Computed values

ZrPt6Cu (space group P4/mmm) was studied in r²SCAN, where its bulk modulus equals 240 GPa. Y3AgIn3Ge2 (space group P-62m) was studied in r²SCAN, where its states at the Fermi level equals 0.43 per eV per atom. Within r²SCAN, TiPt4 (space group P4/mmm) is found to have a formation energy of -0.76 eV per atom. Li3MnRuO6 (space group C2) was studied in r2SCAN+U shifted to the HSE06 gap, where its onset of direct absorption at 1 per μm equals 3.09 eV, its theoretical onset above band gap equals 0.50 eV, its onset of direct absorption at 10 per μm equals 3.18 eV, its direct absorption at 589 nm equals 0.00 per μm and its efficiency of an ideal solar cell 0.5 μm thick by direct absorption equals 3.0 %. MgMn2(BO3)2 (space group R3) was studied in r2SCAN+U, where its net magnetic moment equals 0.00 μB per atom. Within r²SCAN, Ce2Rh3Be (space group R-3m) is found to have a plasma frequency of 2.96 eV, a rms Fermi velocity of 2.80 ×10⁵ m/s, a resistivity times mean free path of 18.0 ×10⁻¹⁶ Ω m², a lowest plasma frequency of 2.59 eV, a highest plasma frequency of 3.58 eV and a resistivity times mean free path along best axis of 12.7 ×10⁻¹⁶ Ω m². LuAuGe (space group P63mc) was studied in HSE06, where its theoretical band gap equals 0.00 eV. TlCeGeS4 (space group P-1) was studied in HSE06, where its theoretical band gap equals 2.83 eV.